Simulation summary

Al2 As2 Ga4 N1 P3 (Pm) was studied in DFT-r2SCAN, where its calculated density equals 4.211 g/cm³, its mean NN distance equals 2.229 angstrom, its a-axis lattice constant equals 6.575 angstrom, its cell length b equals 3.814 angstrom, its c equals 9.272 angstrom and its conventional unit cell angle β equals 90.53 deg. Ti2IrRh5 (I4/mmm) was studied in DFT-r2SCAN, where its calculated density equals 11.85 g/cm³, its mean NN distance equals 2.705 angstrom, its a-axis lattice constant equals 5.411 angstrom, its c equals 7.679 angstrom, its avg. distance from Ir to its 12 NNs equals 2.709 angstrom and its avg. distance from Rh to its 12 NNs equals 2.709 angstrom. Co2 Cu1 Nb2 (P4/mbm) was studied in DFT-r2SCAN, where its calculated density equals 8.813 g/cm³, its mean NN distance equals 2.460 angstrom, its a-axis lattice constant equals 6.818 angstrom, its c equals 2.977 angstrom and its avg. distance from Nb to its 6 NNs equals 2.514 angstrom. Au2N4TeSe (P1) was studied in r²SCAN+D3(BJ), where its calculated density equals 5.674 g/cm³, its mean NN distance equals 1.794 angstrom, its a-axis lattice constant equals 3.793 angstrom, its cell length b equals 6.344 angstrom, its c equals 8.082 angstrom and its avg. distance from Te to its 3 NNs equals 2.608 angstrom. Within DFT-PBEsol, EuZnIn (Imm2) is found to have a calculated density of 7.722 g/cm³, a mean NN distance of 2.903 angstrom, an a-axis lattice constant of 4.742 angstrom, a cell length b of 7.497 angstrom, a c of 8.037 angstrom and an avg. distance from In to its 10 NNs of 3.125 angstrom. Ba1 Fe1 Ni1 O8 P2 (R3) was studied in DFT-r2SCAN, where its calculated density equals 4.654 g/cm³, its mean NN distance equals 1.722 angstrom, its a-axis lattice constant equals 4.833 angstrom, its c equals 23.38 angstrom, its avg. distance from Fe to its 6 NNs equals 2.103 angstrom and its avg. distance from Ni to its 6 NNs equals 2.076 angstrom. Al2 Ga8 Ir1 Rh1 (I422) was studied in DFT-r2SCAN, where its calculated density equals 7.600 g/cm³, its mean NN distance equals 2.570 angstrom, its a-axis lattice constant equals 6.418 angstrom, its c equals 9.619 angstrom, its avg. distance from Ir to its 10 NNs equals 2.612 angstrom and its avg. distance from Rh to its 10 NNs equals 2.603 angstrom. Within DFT-r2SCAN, Cu2 Hf4 Ti3 Zr3 (R3̄m) is found to have a calculated density of 8.882 g/cm³, a mean NN distance of 2.731 angstrom, an a-axis lattice constant of 5.747 angstrom, a c of 24.67 angstrom and an avg. distance from Cu to its 6 NNs of 2.643 angstrom. HfTi3Ru2 (Amm2) was studied in DFT-r2SCAN, where its calculated density equals 9.051 g/cm³, its mean NN distance equals 2.672 angstrom, its a-axis lattice constant equals 4.416 angstrom, its cell length b equals 4.414 angstrom, its c equals 9.869 angstrom and its avg. distance from Hf to its 14 NNs equals 2.954 angstrom. CsK3Ag4F12 (P422) was studied in DFT-PBEsol, where its calculated density equals 4.638 g/cm³, its mean NN distance equals 2.324 angstrom, its a-axis lattice constant equals 6.145 angstrom, its c equals 8.627 angstrom, its avg. distance from Cs to its 12 NNs equals 3.110 angstrom and its avg. distance from K to its 12 NNs equals 3.050 angstrom. Ga2 Se1 Te4 (C2/m) was studied in r²SCAN+D3(BJ), where its calculated density equals 5.647 g/cm³, its mean NN distance equals 2.631 angstrom, its a-axis lattice constant equals 13.35 angstrom, its cell length b equals 4.071 angstrom, its c equals 9.743 angstrom and its conventional unit cell angle β equals 126.0 deg. Mn4Co3CuZn8 (Fmmm) was studied in DFT-PBEsol, where its calculated density equals 8.296 g/cm³, its mean NN distance equals 2.544 angstrom, its a-axis lattice constant equals 7.208 angstrom, its cell length b equals 10.41 angstrom, its c equals 10.49 angstrom and its avg. distance from Co to its 12 NNs equals 2.574 angstrom. Ag1 O2 Rb2 S1 Tl3 (Pmm2) was studied in DFT-r2SCAN, where its calculated density equals 5.954 g/cm³, its mean NN distance equals 2.545 angstrom, its a-axis lattice constant equals 5.131 angstrom, its cell length b equals 5.407 angstrom, its c equals 9.610 angstrom and its avg. distance from Rb to its 2 NNs equals 2.765 angstrom. Cu4MnTe3Se (Cm) was studied in DFT-r2SCAN, where its calculated density equals 6.364 g/cm³, its mean NN distance equals 2.477 angstrom, its a-axis lattice constant equals 8.180 angstrom, its cell length b equals 8.298 angstrom, its c equals 7.142 angstrom and its conventional unit cell angle β equals 123.9 deg. MgZn3Cd2S2Se4 (Cm) was studied in DFT-HSE06, where its calculated density equals 4.699 g/cm³, its mean NN distance equals 2.459 angstrom, its a-axis lattice constant equals 21.40 angstrom, its cell length b equals 4.073 angstrom, its c equals 6.691 angstrom and its conventional unit cell angle β equals 90.11 deg. Ag1 Al12 Cu1 (C2/m) was studied in DFT-PBEsol, where its calculated density equals 3.719 g/cm³, its mean NN distance equals 2.751 angstrom, its a-axis lattice constant equals 31.60 angstrom, its cell length b equals 2.834 angstrom, its c equals 4.945 angstrom and its conventional unit cell angle β equals 93.07 deg. Within DFT-HSE06, Ba3 Bi2 S1 Sr1 (Immm) is found to have a calculated density of 5.296 g/cm³, a mean NN distance of 3.147 angstrom, an a-axis lattice constant of 5.592 angstrom, a cell length b of 5.779 angstrom, a c of 18.43 angstrom and an avg. distance from Sr to its 2 NNs of 2.796 angstrom. Within DFT-PBEsol, Cd12 Gd1 La3 (P6̄m2) is found to have a calculated density of 8.182 g/cm³, a mean NN distance of 3.092 angstrom, an a-axis lattice constant of 6.767 angstrom, a c of 9.841 angstrom, an avg. distance from Gd to its 12 NNs of 3.278 angstrom and an avg. distance from La to its 12 NNs of 3.311 angstrom. Within DFT-r2SCAN, ZrSc5Fe4Cu2 (I4/mmm) is found to have a calculated density of 5.853 g/cm³, a mean NN distance of 2.700 angstrom, an a-axis lattice constant of 4.449 angstrom, a c of 19.11 angstrom, an avg. distance from Sc to its 13 NNs of 2.886 angstrom and an avg. distance from Zr to its 13 NNs of 2.871 angstrom. Co2 In1 Pb1 Sn2 (Cmmm) was studied in DFT-r2SCAN, where its calculated density equals 10.02 g/cm³, its mean NN distance equals 2.695 angstrom, its a-axis lattice constant equals 9.022 angstrom, its cell length b equals 9.029 angstrom, its c equals 5.511 angstrom and its avg. distance from In to its 4 NNs equals 2.762 angstrom. Within r²SCAN+D3(BJ), C1 S1 Se1 Ta2 (P2/m) is found to have a calculated density of 9.705 g/cm³, a mean NN distance of 2.351 angstrom, an a-axis lattice constant of 5.710 angstrom, a cell length b of 3.291 angstrom, a c of 9.004 angstrom and a conventional unit cell angle β of 101.3 deg. Fe2 Mn2 Ni6 Pd1 Pt5 (Fmm2) was studied in DFT-PBEsol, where its calculated density equals 13.59 g/cm³, its mean NN distance equals 2.554 angstrom, its a-axis lattice constant equals 7.308 angstrom, its cell length b equals 7.424 angstrom, its c equals 14.91 angstrom and its avg. distance from Pt to its 12 NNs equals 2.635 angstrom. Within DFT-PBEsol, Cu1 Pd5 Re1 Ti1 (Immm) is found to have a calculated density of 12.18 g/cm³, a mean NN distance of 2.707 angstrom, an avg. distance from Ti to its 12 NNs of 2.715 angstrom and an avg. distance from Re to its 12 NNs of 2.715 angstrom. Within DFT-HSE06, Ag2 Br4 Cs1 Li1 (I222) is found to have a calculated density of 4.092 g/cm³, a mean NN distance of 2.669 angstrom, an a-axis lattice constant of 7.133 angstrom, a cell length b of 8.300 angstrom and an avg. distance from Ag to its 3 NNs of 2.704 angstrom.